Calculated properties

thermal ALD of W on W(110) from WF6, then Al(CH3)3, doses: 10 Pa for 2 s then 100 Pa for 10 s, with 5 s purges; a mean-field microkinetic model on RPBE//rev-vdW-DF2 (worse than guessing on published processes) (remark: this model missed its lab check; saturation is unsure, as dense layers rebuild the surface; no growth of W, with solid C favoured; that may be false, as this functional puts deposition too far uphill); net W growth per cycle at 100 °C: 0.00 atoms/nm²; net W growth per cycle at 200 °C: 0.00 atoms/nm²; net W growth per cycle at 300 °C: 0.00 atoms/nm²; net W growth per cycle at 400 °C: 0.00 atoms/nm²